tetragonal CaGa2Se4 (I-4, tetragonal) by DFT-r2SCAN => average electron effective mass 0.28 m0